According to HSE06, the (010) face of monoclinic Pb3Se2Te in No. 15 (19.8 Å film) has a calculated smallest direct gap of 0.866 eV.

According to LDA, the (100) face of monoclinic ordered Ge0.8Si0.2 in No. 12 (17.2 Å film, hydrogen-capped) (remark: doubtful: it includes the strain energy of another functional's geometry) has an E_surf with the bulk solid and H2 molecules as reference states of 0.188 J m-2.

According to PBEsol, a neutral Li vacancy (site 1 of 2) in Li3GaAl2O6 in C2/m (36-atom cell) has an average outward displacement of the defect's nearest neighbors of 0.051 angstrom and a largest host-atom relaxation distance of 0.067 angstrom.

At the r2SCAN level, the (11-20) face of V2CAs MAX phase (7.7 Å film) shows a surface energy σ of 2.3 J m-2.